Hf3Fe2In (P4/mmm); mBEEF (remark: doubtful: it includes the strain energy of another functional's geometry); formation enthalpy -0.29 eV/atom
PtAu4Ag(110) slab (Cmc21), 8.4 Å film; r2SCAN meta-GGA; work function 5.03 eV
InGaPAs (Pmm2), (010) surface, 6.1 Å film; HISS; theoretical band-gap energy 0.84 eV
MoMn2Ga (P4/mmm); DFT (PBEsol); theoretical band-gap energy 0.00 eV
CsRbSr2Cl6 (Cmmm); DFT (PBEsol); bulk modulus B 23 GPa
Al2B3As3Sb2 (C2), Sn substituting for Al (site 2 of 2), 1 in 10; r2SCAN meta-GGA; density of electronic states g(E) within roughly 0.4 eV on either side of the Fermi level 0.185 states/eV per atom
Pt3S4Te2 (C2/m); optB88-vdW; theoretical HOMO-LUMO gap 0.126 eV
NiGe(10-10) slab (P6/mmm), 10.0 Å film; WC; density of electronic states g(E) within roughly 0.2 eV on either side of the Fermi level 0.681 states/eV per atom
MnRu2As(110) slab (Fm-3m), 8.4 Å film; DFT (PBEsol); work function 4.67 eV
SnSi3CGe3 (Pmm2), substitutional aluminum impurity at the silicon site (next to 2 C), 16.7% Al; HSE06 hybrid DFT; density of electronic states g(E) within roughly 0.4 eV on either side of the Fermi level 0.106 states/eV per atom
NbPdZn2, (110)-oriented film, about 8 Å thick (on the ordered crystal's own axes), with Ti for the outermost Nb; HSE06 hybrid DFT (remark: doubtful); work function 4.09 eV
Ag2Cu3Al(001) slab (P2/m), 13.1 Å film; DFT (PBEsol); density of electronic states g(E) within roughly 0.2 eV on either side of the Fermi level 0.290 states/eV per atom
Sc2VO5 (I-4); r2SCAN+rVV10; max. atomic spin moment ms 1.006 Bohr magnetons
Hf4C2AsSe (P-6m2); DFT (PBEsol) (remark: without LO-TO splitting); top zone-centre optical mode 575 cm^-1
Y6MoO12 (R-3), La substituting for Y, 8.33% La; r2SCAN meta-GGA; theoretical largest gap near EF 2.545 eV; theoretical HOMO-LUMO gap 2.545 eV
Na5H4F(100) slab (C2/m), 9.7 Å film; MS-B86bl (remark: doubtful: it includes the strain energy of another functional's geometry); specific surface energy 0.68 J/m²